DFT results

Zr₂Br₃Cl₅ (space group P1) by PBE+D3(BJ) -> ZrCl₄–ZrBr₄ mixing energy (P2/c endmembers as reference) 2.795 meV atom⁻¹